Calculated properties

According to HSE06 on r2SCAN geometries, an O atom (of a hydroxyl; neighbours Zn at 2.00 Å (which has 3 O), In at 2.14 Å (5 O); H at 0.963 Å; 0.96 Å from the defect) at interstitial H (charge -1; as a hydroxyl; nearest metals Zn at 2.6 Å, In at 2.7 Å, Ga at 3.4 Å, Ga at 3.5 Å and Zn at 3.6 Å) in InGaZnO4 (amorphous, low density, 5.24 g/cm³) (remark: such values missed their lab check; a learned potential made the glass; metals trap two of the electrons, and in HSE06 such forms are almost never as stable as charge +1; includes a lasting rearrangement of the glass) has a quadrupole coupling C_Q of ¹⁷O of -6.93 MHz and a field-gradient asymmetry η of 0.71.
According to LAK on r2SCAN geometries, an O atom (bonded to 2 In and 2 Zn; 3.42 Å from the defect) at interstitial H (charge -1; as a hydroxyl; nearest metals Zn at 2.4 Å, In at 2.6 Å, In at 2.7 Å, Zn at 2.8 Å and In at 2.9 Å) in amorphous In-Zn oxide (In:Zn = 2:1) (remark: such values missed their lab check; a learned potential made the glass; it may ionize in a larger cell; metals trap two of the electrons, and in HSE06 such forms are almost never as stable as charge +1; includes a lasting rearrangement of the glass) has a quadrupole coupling C_Q of ¹⁷O of -1.40 MHz.
According to HSE06 on r2SCAN geometries, an O atom (bonded to 4 Zn; 2.89 Å from the defect) at an O vacancy with one H 3.6 Å away (charge -1; as H on metal; the missing O was bonded to 4 Zn; the metals nearest to the vacant site are Zn at 1.6 Å, In at 1.6 Å, Zn at 1.9 Å, Zn at 3.3 Å and Zn at 3.5 Å) in amorphous In-Ga-Zn oxide (In:Ga:Zn = 1:3:6) (remark: such values missed their lab check; a learned potential made the glass; metals trap two of the electrons, and in HSE06 such forms are almost never as stable as charge +1) has a quadrupole coupling C_Q of ¹⁷O of 2.35 MHz.
At the LAK on r2SCAN geometries level, an O atom (bonded to 2 Ga and 1 Zn; 3.50 Å from the defect) at an O vacancy (charge +2; the missing O was bonded to 2 Ga and 1 Zn; nearest metals Ga at 1.9 Å, Ga at 2.0 Å, Zn at 2.0 Å, Zn at 3.2 Å and Ga at 3.3 Å) in amorphous Ga-Zn oxide (Ga:Zn = 2:1) (remark: such values missed their lab check; a learned potential made the glass; includes a lasting rearrangement of the glass) shows a quadrupole coupling C_Q of ¹⁷O of 4.56 MHz.
According to LAK on r2SCAN geometries, an O atom (bonded to 2 In and 2 Zn; 2.92 Å from the defect) at an O vacancy holding one H (charge -1; as H on metal; the missing O was bonded to 3 Zn; nearest metals Zn at 1.7 Å, Zn at 1.7 Å, Zn at 2.8 Å, Zn at 3.1 Å and In at 3.1 Å) in amorphous In-Zn oxide (In:Zn = 1:2) (remark: such values missed their lab check; a learned potential made the glass; it may ionize in a larger cell; metals trap two of the electrons, and in HSE06 such forms are almost never as stable as charge +1; includes a lasting rearrangement of the glass) has a quadrupole coupling C_Q of ¹⁷O of -1.86 MHz.
At the HSE06 on r2SCAN geometries level, an O atom (bonded to 1 In, 1 Ga and 1 Zn; 3.06 Å from the defect) at interstitial H (charge -1; as a hydroxyl; nearest metals Zn at 2.6 Å, In at 2.7 Å, Ga at 2.8 Å, Zn at 2.8 Å and In at 2.8 Å) in amorphous In-Ga-Zn oxide (In:Ga:Zn = 5:1:6) (remark: such values missed their lab check; a learned potential made the glass; it may ionize in a larger cell; metals trap two of the electrons, and in HSE06 such forms are almost never as stable as charge +1) shows a quadrupole coupling C_Q of ¹⁷O of 4.48 MHz.
According to HSE06 on r2SCAN geometries, an O atom (bonded to 4 Zn at 1.96 to 2.03 Å) (the lower in coupling of 2 such) in amorphous Ga-Zn oxide (Ga:Zn = 1:5) (defect-free, quenched sample 3) (remark: such values missed their lab check; a learned potential made the glass) has a quadrupole coupling C_Q of ¹⁷O of -1.23 MHz.
At the HSE06 on r2SCAN geometries level, an O atom (bonded to 2 In, 1 Ga and 1 Zn at 1.83 to 2.20 Å) in a-InGaZnO (In:Ga:Zn = 3:2:1) (defect-free, melt-quenched sample 4) (remark: such values missed their lab check; a learned potential made the glass) shows a quadrupole coupling C_Q of ¹⁷O of -2.94 MHz.
At the DFT (r2SCAN) level, an O atom (bonded to 4 In at 2.11 to 2.46 Å) in amorphous In-Zn mixed oxide with a molar In-to-Zn ratio of 5:1 (defect-free, melt-quenched sample 3) (remark: such values missed their lab check; a learned potential made the glass) shows a quadrupole coupling C_Q of ¹⁷O of 3.43 MHz and a field-gradient asymmetry η of 0.23.
According to DFT (r2SCAN), an O atom (bonded to 2 In and 1 Ga; 2.78 Å from the defect) at an O vacancy holding one H (charge -1; as H on metal; the missing O was bonded to 2 In and 1 Ga; nearest metals Ga at 1.6 Å, In at 2.4 Å, In at 2.5 Å, Ga at 3.2 Å and Ga at 3.4 Å) in amorphous In-Ga oxide (In:Ga = 1:2) (remark: such values missed their lab check; a learned potential made the glass; metals trap two of the electrons, and in HSE06 such forms are almost never as stable as charge +1; includes a lasting rearrangement of the glass) has a quadrupole coupling C_Q of ¹⁷O of 5.43 MHz and a field-gradient asymmetry η of 0.36.
At the LAK on r2SCAN geometries level, an O atom (bonded to 1 In and 3 Zn; 3.05 Å from the defect) at an O vacancy holding one H (charge +1; as H on metal; the missing O was bonded to 2 Ga and 1 Zn; nearest metals Ga at 1.7 Å, Zn at 2.1 Å, Ga at 2.8 Å, Zn at 2.9 Å and In at 3.4 Å) in a-InGaZnO (In:Ga:Zn = 2:1:2) (remark: such values missed their lab check; a learned potential made the glass; includes a lasting rearrangement of the glass) shows a quadrupole coupling C_Q of ¹⁷O of 1.58 MHz.
At the LAK on r2SCAN geometries level, an O atom (bonded to 1 Ga and 3 Zn; 3.24 Å from the defect) at an O vacancy holding one H (charge +1; as H on metal; the missing O was bonded to 1 Ga and 3 Zn; nearest metals Ga at 1.8 Å, Zn at 2.3 Å, Zn at 2.4 Å, Zn at 2.5 Å and Zn at 3.6 Å) in amorphous Ga-Zn mixed oxide with a molar Ga-to-Zn ratio of 1:2 (remark: such values missed their lab check; a learned potential made the glass) shows a quadrupole coupling C_Q of ¹⁷O of 2.64 MHz.
At the DFT (r2SCAN) level, an O atom (bonded to 3 Ga at 1.87 to 1.91 Å) in amorphous Ga-Zn oxide (Ga:Zn = 5:1) (defect-free, quenched sample 3) (remark: such values missed their lab check; a learned potential made the glass; the sign means little, as η is near 1) shows a quadrupole coupling C_Q of ¹⁷O of 3.71 MHz and a field-gradient asymmetry η of 0.95.
At the LAK on r2SCAN geometries level, an O atom (bonded to 1 Ga and 2 Zn; 3.01 Å from the defect) at an O vacancy holding one H (charge -1; as H on metal; the missing O was bonded to 1 In, 1 Ga and 1 Zn; nearest metals Ga at 1.7 Å, In at 2.2 Å, Zn at 2.4 Å, Zn at 3.1 Å and Zn at 3.2 Å) in a-InGaZnO (In:Ga:Zn = 1:1:2) (remark: such values missed their lab check; a learned potential made the glass; it may ionize in a larger cell; metals trap two of the electrons, and in HSE06 such forms are almost never as stable as charge +1) shows a quadrupole coupling C_Q of ¹⁷O of 4.50 MHz.
According to DFT (r2SCAN), an O atom (bonded to 1 In and 2 Ga; 2.95 Å from the defect) at an O vacancy (charge +2; the missing O was bonded to 3 Ga; nearest metals Ga at 2.4 Å, Ga at 2.7 Å, Ga at 2.9 Å, Ga at 3.3 Å and Ga at 3.5 Å) in amorphous In-Ga-Zn oxide (In:Ga:Zn = 1:4:1) (remark: such values missed their lab check; a learned potential made the glass) has a quadrupole coupling C_Q of ¹⁷O of 5.21 MHz and a field-gradient asymmetry η of 0.60.
According to DFT (r2SCAN), an O atom (bonded to 4 Zn at 1.95 to 2.02 Å) in amorphous In-Zn mixed oxide with a molar In-to-Zn ratio of 1:3 (defect-free, melt-quenched sample 5) (remark: such values missed their lab check; a learned potential made the glass) has a quadrupole coupling C_Q of ¹⁷O of -2.34 MHz and a field-gradient asymmetry η of 0.55.
According to LAK on r2SCAN geometries, an O atom (bonded to 3 In; 3.13 Å from the defect) at an O vacancy holding one H (charge -1; as H on metal; the missing O was bonded to 4 In; nearest metals In at 1.6 Å, In at 2.0 Å, In at 2.3 Å, In at 2.7 Å and In at 3.8 Å) in a-InGaZnO (In:Ga:Zn = 4:1:1) (remark: such values missed their lab check; a learned potential made the glass; it may ionize in a larger cell; metals trap two of the electrons, and in HSE06 such forms are almost never as stable as charge +1) has a quadrupole coupling C_Q of ¹⁷O of 4.57 MHz.
At the HSE06 on r2SCAN geometries level, an O atom (bonded to 3 In and 1 Ga; 3.65 Å from the defect) at an O vacancy with one H 3.2 Å away (charge -1; as H on metal; the missing O was bonded to 1 In and 2 Ga; the metals nearest to the vacant site are In at 1.7 Å, Ga at 1.7 Å, Ga at 2.2 Å, Ga at 2.6 Å and Ga at 3.5 Å) in amorphous In-Ga mixed oxide with a molar In-to-Ga ratio of 1:1 (remark: such values missed their lab check; a learned potential made the glass; metals trap two of the electrons, and in HSE06 such forms are almost never as stable as charge +1; includes a lasting rearrangement of the glass) shows a quadrupole coupling C_Q of ¹⁷O of 2.89 MHz.
At the LAK on r2SCAN geometries level, an O atom (of a hydroxyl; neighbours Ga at 1.95 Å (which has 4 O), Zn at 2.00 Å (5 O), Zn at 2.22 Å (4 O); H at 1.003 Å; 1.0 Å from the defect) at interstitial H (charge +1; as a hydroxyl; nearest metals Ga at 2.3 Å, Zn at 2.4 Å, Zn at 2.5 Å, Zn at 2.7 Å and Ga at 2.9 Å) in amorphous In-Ga-Zn oxide (In:Ga:Zn = 1:3:2) (remark: such values missed their lab check; a learned potential made the glass; includes a lasting rearrangement of the glass; the sign means little, as η is near 1) shows a quadrupole coupling C_Q of ¹⁷O of -3.77 MHz and a field-gradient asymmetry η of 0.78.
According to HSE06 on r2SCAN geometries, an O atom (bonded to 4 Ga at 1.83 to 2.23 Å) in amorphous In-Ga mixed oxide with a molar In-to-Ga ratio of 1:5 (defect-free, melt-quenched sample 5) (remark: such values missed their lab check; a learned potential made the glass) has a quadrupole coupling C_Q of ¹⁷O of -4.77 MHz.
At the DFT (r2SCAN) level, an O atom (bonded to 1 In and 3 Ga; 2.67 Å from the defect) at an O vacancy (charge 0; the missing O was bonded to 1 In and 3 Ga; nearest metals Ga at 1.4 Å, In at 2.0 Å, Ga at 2.3 Å, Ga at 2.6 Å and Ga at 3.5 Å) in a-InGaZnO (In:Ga:Zn = 1:2:1) (remark: such values missed their lab check; a learned potential made the glass; the sign means little, as η is near 1) shows a quadrupole coupling C_Q of ¹⁷O of -3.18 MHz and a field-gradient asymmetry η of 0.97.
At the HSE06 on r2SCAN geometries level, an O atom (of a hydroxyl; neighbours In at 2.21 Å (which has 6 O), In at 2.27 Å (5 O), In at 2.33 Å (5 O); H at 0.973 Å; 0.97 Å from the defect) at interstitial H (charge -1; as a hydroxyl; nearest metals In at 2.6 Å, In at 2.6 Å, In at 2.8 Å, In at 2.9 Å and In at 3.3 Å) in amorphous In-Ga mixed oxide with a molar In-to-Ga ratio of 2:1 (remark: such values missed their lab check; a learned potential made the glass; metals trap two of the electrons, and in HSE06 such forms are almost never as stable as charge +1) shows a quadrupole coupling C_Q of ¹⁷O of -6.10 MHz and a field-gradient asymmetry η of 0.54.
At the DFT (r2SCAN) level, an O atom (bonded to 2 In, 1 Ga and 1 Zn; 2.79 Å from the defect) at an O vacancy with one H 3.6 Å away (charge -1; as H on metal; the missing O was bonded to 2 In and 1 Zn; the metals nearest to the vacant site are In at 1.6 Å, In at 2.1 Å, In at 2.2 Å, Zn at 2.6 Å and Zn at 3.1 Å) in a-InGaZnO (In:Ga:Zn = 3:1:1) (remark: such values missed their lab check; a learned potential made the glass; it may ionize in a larger cell; metals trap two of the electrons, and in HSE06 such forms are almost never as stable as charge +1) shows a quadrupole coupling C_Q of ¹⁷O of -2.16 MHz and a field-gradient asymmetry η of 0.53.
At the DFT (r2SCAN) level, an O atom (bonded to 3 Ga and 1 Zn at 1.94 to 2.11 Å) in amorphous In-Ga-Zn oxide (In:Ga:Zn = 2:3:1) (defect-free, quenched sample 5) (remark: such values missed their lab check; a learned potential made the glass) shows a quadrupole coupling C_Q of ¹⁷O of 1.64 MHz and a field-gradient asymmetry η of 0.47.